Within LAK on r2SCAN geometries, a Ga atom (neighbours O at 1.84, 1.85 and 1.85 Å; nearest metal Ga at 3.06 Å; 1.69 Å from the defect) with the most spin in its sphere at an O vacancy with one H 4.3 Å away (charge 0; as H on metal; the missing O was bonded to 3 Ga; the metals nearest to the vacant site are Ga at 1.7 Å, Zn at 2.0 Å, In at 2.1 Å, Ga at 3.1 Å and Zn at 3.4 Å) in amorphous indium gallium zinc oxide with an atomic ratio of In:Ga:Zn = 1:4:1 (remark: not checked against measurements; a learned potential made the glass; the isotropic part lacks core polarization; this form is never the stable one in HSE06) is found to have an isotropic average Tr(A)/3 of the ⁶⁹Ga hyperfine tensor of 1846 MHz, a smallest-magnitude principal value of the ⁶⁹Ga hyperfine tensor of 1771 MHz, a principal ⁶⁹Ga hyperfine coupling constant of intermediate magnitude of 1774 MHz and a ⁶⁹Ga hyperfine principal value (largest in magnitude) of 1994 MHz.

Within LAK on r2SCAN geometries, a Ga atom (neighbours O at 1.79, 1.87 and 1.94 Å; nearest metal Ga at 3.01 Å; 1.7 Å from the defect) at an O vacancy (charge +1; the missing O was bonded to 3 Ga; nearest metals Ga at 1.5 Å, Ga at 1.7 Å, Ga at 3.0 Å, Ga at 3.2 Å and Ga at 3.6 Å) in amorphous gallium zinc oxide with an atomic Ga:Zn ratio of 5:1 (remark: not checked against measurements; a learned potential made the glass; the isotropic part lacks core polarization; this form is never the stable one in HSE06) is found to have an isotropic average Tr(A)/3 of the ⁶⁹Ga hyperfine tensor of 751 MHz, a smallest-magnitude principal value of the ⁶⁹Ga hyperfine tensor of 699 MHz, a principal ⁶⁹Ga hyperfine coupling constant of intermediate magnitude of 704 MHz and a ⁶⁹Ga hyperfine principal value (largest in magnitude) of 850 MHz.

A Ga atom (neighbours O at 1.81, 1.85 and 1.88 Å; H at 1.56 Å; nearest metal Ga at 3.08 Å; 1.56 Å from the defect) at an O vacancy holding one H (charge 0; as H on metal; the missing O was bonded to 3 Ga; nearest metals Ga at 1.9 Å, Ga at 2.1 Å, Ga at 2.3 Å, Ga at 3.1 Å and Ga at 3.1 Å) in Ga2O3 in the amorphous state was studied in HSE06 on r2SCAN geometries (remark: not checked against measurements; a learned potential made the glass; this method's Ga and In couplings were 30 to 70% too small in two measured radicals; the isotropic part lacks core polarization; this form is never the stable one in HSE06), where its isotropic average Tr(A)/3 of the ⁶⁹Ga hyperfine tensor equals 399 MHz, its smallest-magnitude principal value of the ⁶⁹Ga hyperfine tensor equals 388 MHz, its principal ⁶⁹Ga hyperfine coupling constant of intermediate magnitude equals 388 MHz and its ⁶⁹Ga hyperfine principal value (largest in magnitude) equals 422 MHz.

A Ga atom (neighbours O at 1.86, 1.90, 1.91 and 1.97 Å; nearest metal Ga at 2.79 Å; 1.82 Å from the defect) at an O vacancy with one H 3.0 Å away (charge 0; as H on metal; the missing O was bonded to 3 Ga; the metals nearest to the vacant site are Ga at 1.6 Å, Ga at 1.8 Å, Ga at 2.2 Å, Ga at 3.5 Å and Ga at 3.5 Å) in amorphous indium gallium oxide with an atomic In:Ga ratio of 1:5 was studied in r2SCAN (remark: not checked against measurements; a learned potential made the glass; this method's Ga and In couplings were 30 to 70% too small in two measured radicals; the isotropic part lacks core polarization; this form is never the stable one in HSE06), where its isotropic average Tr(A)/3 of the ⁶⁹Ga hyperfine tensor equals 396 MHz, its smallest-magnitude principal value of the ⁶⁹Ga hyperfine tensor equals 371 MHz, its principal ⁶⁹Ga hyperfine coupling constant of intermediate magnitude equals 376 MHz and its ⁶⁹Ga hyperfine principal value (largest in magnitude) equals 440 MHz.

A Ga atom (neighbours O at 1.83, 1.84 and 1.89 Å; H at 1.63 Å; nearest metal In at 2.94 Å; 1.63 Å from the defect) at an O vacancy holding one H (charge 0; as H on metal; the missing O was bonded to 2 In and 1 Ga; nearest metals Ga at 2.0 Å, In at 2.1 Å, In at 2.2 Å, In at 3.2 Å and Zn at 3.3 Å) in amorphous indium gallium zinc oxide with an atomic ratio of In:Ga:Zn = 1:2:1 was studied in LAK on r2SCAN geometries (remark: not checked against measurements; a learned potential made the glass; it may ionize in a larger cell; the isotropic part lacks core polarization; this form is never the stable one in HSE06), where its isotropic average Tr(A)/3 of the ⁶⁹Ga hyperfine tensor equals 416 MHz, its smallest-magnitude principal value of the ⁶⁹Ga hyperfine tensor equals 395 MHz, its principal ⁶⁹Ga hyperfine coupling constant of intermediate magnitude equals 396 MHz and its ⁶⁹Ga hyperfine principal value (largest in magnitude) equals 457 MHz.

Within r2SCAN, the metal with the most spin at an O vacancy holding one H (charge 0; with one electron trapped on metals) in InGaZnO4 in the amorphous state (remark: not checked against measurements; a learned potential made the glass; this method's Ga and In couplings were 30 to 70% too small in two measured radicals; the isotropic part lacks core polarization; such forms are almost never the stable ones; most sites may ionize in a larger cell; some sites aren't minima in HSE06; some sites have a separate and much higher structure than the next lower charge's) is found to have a site-averaged isotropic hyperfine coupling constant of ⁶⁹Ga over 9 sites where that is Ga of 2448 MHz, a minimum Fermi contact coupling A_iso of ⁶⁹Ga over the 9 sites where that is Ga of 865 MHz, a highest ⁶⁹Ga Fermi-contact hyperfine coupling across 9 sites where that is Ga of 3436 MHz and a variation (1σ) of the isotropic hyperfine coupling constant of the ⁶⁹Ga nucleus over 9 sites where that metal is Ga of 797 MHz.

Within LAK on r2SCAN geometries, a Ga atom (neighbours O at 1.82, 1.85, 1.85 and 1.90 Å; nearest metal Zn at 2.89 Å; 4.85 Å from the defect) at an O vacancy with one H 3.0 Å away (charge 0; as H on metal; the missing O was bonded to 2 In and 2 Zn; the metals nearest to the vacant site are In at 1.8 Å, Zn at 2.1 Å, Zn at 2.1 Å, Zn at 2.5 Å and Zn at 3.4 Å) in amorphous indium gallium zinc oxide with an atomic ratio of In:Ga:Zn = 2:1:3 (remark: not checked against measurements; a learned potential made the glass; the structure isn't a minimum in HSE06; the isotropic part lacks core polarization; this form is never the stable one in HSE06) is found to have an isotropic average Tr(A)/3 of the ⁶⁹Ga hyperfine tensor of 45.9 MHz, a smallest-magnitude principal value of the ⁶⁹Ga hyperfine tensor of 43.7 MHz, a principal ⁶⁹Ga hyperfine coupling constant of intermediate magnitude of 44.0 MHz and a ⁶⁹Ga hyperfine principal value (largest in magnitude) of 49.8 MHz.

A Ga atom (neighbours O at 1.83, 1.85, 1.88 and 1.93 Å; nearest metal Zn at 2.92 Å; 3.78 Å from the defect) at an O vacancy (charge +1; the missing O was bonded to 3 Ga; nearest metals Ga at 1.6 Å, Ga at 2.1 Å, Ga at 2.2 Å, Ga at 3.1 Å and Zn at 3.3 Å) in amorphous gallium zinc oxide with an atomic Ga:Zn ratio of 2:1 was studied in HSE06 on r2SCAN geometries (remark: not checked against measurements; a learned potential made the glass; this method's Ga and In couplings were 30 to 70% too small in two measured radicals; the isotropic part lacks core polarization; this form is never the stable one in HSE06), where its isotropic average Tr(A)/3 of the ⁶⁹Ga hyperfine tensor equals 41.5 MHz, its smallest-magnitude principal value of the ⁶⁹Ga hyperfine tensor equals 38.5 MHz, its principal ⁶⁹Ga hyperfine coupling constant of intermediate magnitude equals 38.7 MHz and its ⁶⁹Ga hyperfine principal value (largest in magnitude) equals 47.3 MHz.